Crystal; Space group; System; Functional; Remark; Result
Sr2Mg5Si3; P4mm; -; r²SCAN+D4; -; "R at 589 nm 47.33 %; index of refraction at 589 nm 3.933; optical extinction coefficient at a wavelength of 589 nm 2.352; index of refraction at 193 nm 0.646; optical extinction coefficient at a wavelength of 193 nm 1.858"
ZrRuSi; P-62m; +1.5% uniaxial strain along [11-20]; r2SCAN; doubtful: the k-mesh, or the interpolation on it, may be too coarse; "R at 589 nm 53.69 %; index of refraction at 589 nm 4.231; optical extinction coefficient at a wavelength of 589 nm 3.030"
V2MoS2Se4; P3m1; -; LDA; doubtful; "R at 589 nm 39.87 %; index of refraction at 589 nm 4.088; optical extinction coefficient at a wavelength of 589 nm 1.143; index of refraction at 193 nm 1.331; optical extinction coefficient at a wavelength of 193 nm 1.745"
Ti2PSb; P63/mmc; +2% uniaxial strain along [11-20]; LAK; -; "R at 589 nm 42.88 %; index of refraction at 589 nm 3.326; optical extinction coefficient at a wavelength of 589 nm 2.139; index of refraction at 193 nm 1.688; optical extinction coefficient at a wavelength of 193 nm 2.331"